DFT results

With r2SCAN, we obtain for Nb₅W₃(110) (P4/mmm) a workfunction of 4.60 eV.
With r2SCAN, we obtain for MgZr₈(130) (Cmcm) a workfunction of 3.22 eV.
With r2SCAN, we obtain for Al₃Si(110) (Pm3̄m) a workfunction of 4.22 eV.
With r2SCAN, we obtain for Co₅Ni₇(010) (Cmmm) a workfunction of 4.56 eV.